Calculated properties

Compound	Case	Functional	Remark	log10 of the reactive uptake coefficient at 300 °C, excluding site blocking by the layer
the reaction Ru(cymene)(tmm)* → Ru(tmm)* + cymene* on Ru(0001) precovered with 7.5 O per nm²	1.59 nm² cell, cymene: p-cymene, tmm: trimethylenemethane	harmonic transition-state theory on r2SCAN+rVV10//rev-vdW-DF2	the same calculation in rev-vdW-DF2 missed its lab check on clean surfaces' barriers; the path may rise further; any barrier to entering the layer is left out; only an estimate, as no saddle converged; may be too fast, as any rise to the separated fragments isn't counted	-2.7
bond scission in HCOOH* to give HCO* and OH* on Mo(110) with a pre-existing C$_{6}$H$_{6}$ adlayer of density 1.7 nm⁻²	simulation cell of 1.75 nm² in the surface plane	harmonic transition-state theory on r2SCAN+rVV10//rev-vdW-DF2	the same calculation in rev-vdW-DF2 missed its lab check on clean surfaces' barriers; any barrier to entering the layer is left out	0.0
reaction Ir(EtCp)(chd)* → Ir(cyclo[C(CHCH3)CHCHCHCH])(chd)* + H* on Ir(211) precovered with 5.5 H per nm²	1.82 nm² cell, chd: 1,3-cyclohexadiene	harmonic transition-state theory on RPBE//rev-vdW-DF2	may be too fast, as any rise to the separated fragments isn't counted	-11.5